Computed values

According to PBEsol, an arsenic atom occupying a phosphorus lattice site in cementite-type Pd$_3$P (1/8 substitution) has an electronic DOS in a window of about ±0.4 eV centered on the Fermi energy of 0.380 states/eV per atom.
According to PBEsol, a chlorine atom occupying a carbon lattice site (site 2 of 3) in rhombohedral Zr$_2$W$_2$C$_3$ [R3m, #160] (1/12 substitution) has an electronic DOS in a window of about ±0.4 eV centered on the Fermi energy of 0.378 states/eV per atom.
According to PBE, an oxygen atom occupying a nitrogen lattice site (next to 6 Hf) in cubic Hf$_3$ZrN$_4$ [Pm$\bar{3}$m, #221] (1/16 substitution) has an electronic DOS in a window of about ±0.4 eV centered on the Fermi energy of 0.293 states/eV per atom.
At the PBEsol level, monoclinic Al$_8$C$_3$Si$_2$Ge [Cm, #8] shows an electronic DOS in a window of about ±0.4 eV centered on the Fermi energy of 0.197 states/eV per atom.
At the PBE+D4 level, a silicon atom occupying a gallium lattice site in tetragonal NaLiGaH$_2$ [I4mm, #107] (1/5 substitution) shows an electronic DOS in a window of about ±0.4 eV centered on the Fermi energy of 0.113 states/eV per atom.
At the PBE level, a neutral gold antisite on the zinc site in cubic AuLiZn$_2$ [Fm$\bar{3}$m, #225] (calculated in a cell of 32 atoms) shows an electronic DOS in a window of about ±0.4 eV centered on the Fermi energy of 0.263 states/eV per atom.
According to PBE, a neutral vacant cobalt site (site 1 of 2) in hexagonal TaNbCo$_6$ [P$\bar{6}$m2, #187] (calculated in a cell of 24 atoms) has an electronic DOS in a window of about ±0.4 eV centered on the Fermi energy of 1.100 states/eV per atom.
At the MS2 level, monoclinic WMoIrCo$_4$Cu [Pm, #6] shows an electronic DOS in a window of about ±0.4 eV centered on the Fermi energy of 0.871 states/eV per atom.
According to r2SCAN, orthorhombic Ir$_7$Pt [Cmmm, #65] has an electronic DOS in a window of about ±0.4 eV centered on the Fermi energy of 0.994 states/eV per atom.
At the PBE level, hexagonal LaNi$_4$Zn [P$\bar{6}$m2, #187] (remark: doubtful) shows an electronic DOS in a window of about ±0.4 eV centered on the Fermi energy of 0.772 states/eV per atom.
At the PBEsol level, a carbon atom occupying a nitrogen lattice site in tetragonal WRuN [P4/nmm, #129] (12.5% C-doped) shows an electronic DOS in a window of about ±0.4 eV centered on the Fermi energy of 0.610 states/eV per atom.
According to r2SCAN, a barium atom occupying a lanthanum lattice site in hexagonal LaVGe$_3$ [P6$_3$/mmc, #194] (1/6 substitution) has an electronic DOS in a window of about ±0.4 eV centered on the Fermi energy of 0.432 states/eV per atom.
At the PBEsol level, a gold atom occupying a nickel lattice site in tetragonal CoNiAl$_2$ [P4/mmm, #123] (25% Au-doped) shows an electronic DOS in a window of about ±0.4 eV centered on the Fermi energy of 0.494 states/eV per atom, a spin polarization around the Fermi energy of 1.00 %, a total spin magnetic moment of the cell of 2.303 μ_B and a largest atomic spin magnetic moment of 0.587 μ_B.
According to PBE, a boron atom occupying a carbon lattice site in rhombohedral Zr$_2$CN [R$\bar{3}$m, #166] (1/7 substitution) has an electronic DOS in a window of about ±0.4 eV centered on the Fermi energy of 0.251 states/eV per atom.
At the PBE level, a vanadium atom occupying a chromium lattice site (site 2 of 3) in trigonal Cr$_5$Te$_8$ [P$\bar{3}$m1, #164] (20% V-doped) shows an electronic DOS in a window of about ±0.4 eV centered on the Fermi energy of 0.423 states/eV per atom, a spin polarization around the Fermi energy of 58.48 %, a total spin magnetic moment of the cell of 12.85 μ_B and a largest atomic spin magnetic moment of 2.983 μ_B.
According to r2SCAN, cubic Zr$_2$CuSe$_4$ [Fd$\bar{3}$m, #227] has an electronic DOS in a window of about ±0.4 eV centered on the Fermi energy of 0.368 states/eV per atom.
At the PBEsol level, a neutral vacant chromium site (site 2 of 2) in orthorhombic MoCr$_3$B$_4$ [Amm2, #38] (calculated in a cell of 24 atoms) shows an electronic DOS in a window of about ±0.4 eV centered on the Fermi energy of 0.554 states/eV per atom.
At the PBEsol level, a zinc atom occupying a cadmium lattice site in orthorhombic Ag$_5$CdSn$_2$ [Pmm2, #25] (1/4 substitution) shows an electronic DOS in a window of about ±0.4 eV centered on the Fermi energy of 0.273 states/eV per atom.
At the vdW-DF-C09 level, MnCo4Ni3 [P-4m2] shows an electronic DOS in a window of about ±0.4 eV centered on the Fermi energy of 1.182 states/eV per atom, a spin polarization around the Fermi energy of -23.39 % and a largest atomic spin magnetic moment of 2.803 μ_B.
According to WC, rhombohedral HfZrC$_2$ [R$\bar{3}$m, #166] has an electronic DOS in a window of about ±0.4 eV centered on the Fermi energy of 0.155 states/eV per atom.
According to r2SCAN, a substitutional hafnium dopant in cubic Ta [Im$\bar{3}$m, #229] (6.25% Hf-doped) has an electronic DOS in a window of about ±0.4 eV centered on the Fermi energy of 1.268 states/eV per atom.
According to PBEsol, a neutral Al-on-P antisite (next to 4 Al and 2 Ga) in AlGaP2 [P4/mmm] (32-atom cell) has an electronic DOS in a window of about ±0.4 eV centered on the Fermi energy of 0.354 states/eV per atom.
According to r2SCAN, trigonal Ge$_2$Ga$_2$Te$_5$ [P$\bar{3}$m1, #164] has an electronic DOS in a window of about ±0.4 eV centered on the Fermi energy of 0.394 states/eV per atom.
At the PBEsol level, a neutral vacant platinum site in orthorhombic FePtNi$_2$ [Cmmm, #65] (calculated in a cell of 32 atoms) shows an electronic DOS in a window of about ±0.4 eV centered on the Fermi energy of 1.035 states/eV per atom, a spin polarization around the Fermi energy of -53.94 %, a total spin magnetic moment of the cell of 36.07 μ_B and a largest atomic spin magnetic moment of 2.969 μ_B.